Computed values

1. TiN(100) (clean surface), tricarbonyl(2,3-dimethylbutadiene)ruthenium adsorbed on a full inhibitor layer of pyridine (bound by pyridine → C5H4N* + ½ H2; 4.5 per nm²), 1.78 nm² cell: transition-state theory on optB88-vdW//r2SCAN+rVV10 (remark: not checked against measurements; its electronic state is in doubt; with estimated vibrations) base-10 logarithm of the rate constant for desorption of the intact molecule in s⁻¹ at 150 °C 11.9